Calculations on HgTiTeO6 [Pna21] with DFT (r2SCAN) yield a mean atomic volume of 12 A^3/atom.

Calculations on HgBe4Te5 [I-4, No. 82] with r2SCAN+rVV10 yield an enthalpy of formation of -0.4 eV/atom.